Computed values

* substitutional Si (for Co) at the B20-CoSi/bcc-Ta (001)/(110) coincidence interface, one antisite atom per 1.15 nm², matched at 6:15 surface cells, rotated by 1°, Ta strained by 2.7% and -3.2%: DFT (r2SCAN) (remark: not checked against measurements; an idealized interface, with no sites tried inside the Ta; r2SCAN probably overstates its magnetism; the host has moments that may be an artifact; the interface was relaxed in a higher electronic state) energy of the solute at its most stable segregation site minus that on a substitutional site in bulk CoSi -2.01 eV